First-principles data

Q: What does r²SCAN+rVV10 give for the band of the in-plane vibration of H bonded to three Mo (mixed with the bend of CH bonded to two C and Mo; the higher in wavenumber of 2 such; one mode per cell) at the reacting site after the step C5H5* → C5H4* + H* (earlier: Cp is adsorbed alone) on uncovered (110) face of molybdenum (1.1 nm² cell) (remark: such values missed their lab check in r2SCAN+rVV10; the product may have lower forms)?
A: The harm. freq. is 853 cm^-1 and the ω$_{harm}$ (D in place of H) is 606 cm^-1.

Q: What does HSE06-D3(BJ)//r²SCAN+rVV10 give for the reaction Ag* + Cl* + PMe3(g) → Ag vacancy + AgCl(PMe3)(g) at a top Ag atom (originally bonded to 4 Cl) on (100) surface of AgCl (1.81 nm² cell) (remark: not checked against measurements; the whole slab distorted, so it may not be the real surface)?
A: The ΔE$_{overall}$ per atom removed is 0.94 eV.

Task: estimate the LAK on r²SCAN geometries result for CdTe (space group F-43m) doped with 9.0×10²⁰ cm⁻³ Li occupying 6.25% of the Cd sublattice (periodic array of neutral dopants, at the undoped r2SCAN+rVV10 lattice, no spin-orbit coupling) (remark: the same calculation in HSE06 missed its lab check).
Answer: calculated ΔE$_{g}$ (undoped host, same hole density, jellium background) 0.014 eV, increase in the optical gap ΔE$_{g}$,opt (undoped host, equal hole density in jellium) 0.385 eV, optical effective mass m*$_{opt}$ of the dopant-free host with as many holes and a uniform neutralizing background 0.649 m_e and unscreened plasma energy E$_{p}$ of the host crystal with the same hole density compensated by jellium instead of dopant ions 1.39 eV

Q: What does harmonic transition-state theory on r²SCAN+rVV10//rev-vdW-DF2 give for the CH$_{3}$CH$_{2}$I* → CH$_{3}$CHI* + H* step on iridium(111) carrying 2.5 preadsorbed N,N'-dimethylacetamidinate (Me-amd) ligands per nm² (1.61 nm² cell, Me-amd: N,N'-dimethylacetamidinate) (remark: the same calculation in rev-vdW-DF2 missed its lab check on clean surfaces' barriers)?
A: The lg(k$_{fwd}$/s⁻¹) at 200 °C is 3.1, the lg(k$_{fwd}$/s⁻¹) at 300 °C is 4.6, the lg(k$_{fwd}$/s⁻¹) at 400 °C is 5.7 and the log10 of the reverse rate constant in s⁻¹ at 300 °C, per site at unit coverages is 0.2.